{"compound": "MnCoAl2", "space_group": "I4/mmm", "system": "double counting: fixed, bands: pbesol, kelvin: 600", "method": "PBEsol+DMFT at 600 K with a fixed double counting, paramagnetic", "DMFT gap in the paramagnetic phase [eV]": 0.0, "largest long-lived local moment along one axis in paramagnetic DMFT [Bohr magnetons]": 2.36, "max. local √⟨m_z²⟩ (DMFT) [Bohr magnetons]": 2.77}
{"compound": "Fe3Ag", "space_group": "Pm-3m", "method": "PBEsol+DMFT at 600 K with a fixed double counting, paramagnetic", "DMFT gap in the paramagnetic phase [eV]": 0.0, "max. local √⟨m_z²⟩ (DMFT) [Bohr magnetons]": 2.63, "largest long-lived local moment along one axis in paramagnetic DMFT [Bohr magnetons]": 2.30}
{"compound": "FePd2", "space_group": "I4/mmm", "method": "PBEsol+DMFT at 600 K with a fixed double counting, paramagnetic", "DMFT gap in the paramagnetic phase [eV]": 0.0, "max. local √⟨m_z²⟩ (DMFT) [Bohr magnetons]": 3.06, "largest long-lived local moment along one axis in paramagnetic DMFT [Bohr magnetons]": 2.93}
{"compound": "Mn2BN", "space_group": "P63/mmc", "system": "double counting: fixed, bands: pbesol, kelvin: 600", "method": "PBEsol+DMFT at 600 K with a fixed double counting, paramagnetic", "DMFT gap in the paramagnetic phase [eV]": 0.0, "m*/m_band (DMFT)": 1.83, "Sommerfeld constant per formula unit calculated within DMFT [mJ/(mol K²)]": 14.8, "local magnetic moment at long times in dynamical mean-field theory [Bohr magnetons]": 0.68, "max. local √⟨m_z²⟩ (DMFT) [Bohr magnetons]": 2.10}